Computed values

Crystal & Space group & Case & Theory & Remark & Result \\
\hline
Ag$_2$InGaTe$_2$Se$_2$ & C2, No. 5 & Se vacancy, in the growth that favours it most & r²SCAN+rVV10 with HSE06 band edges & - & formation energy with Fermi level in mid gap 1.70 eV \\
cubic gallium monoarsenide & - & Ga vacancy paired with As-site Si & HSE06 hybrid DFT & Si_As–v_Ga can rearrange into a lower defect & metastable transition level above valence band (-1/-2) 0.45 eV; metastable transition level below conduction band (-1/-2) 0.90 eV \\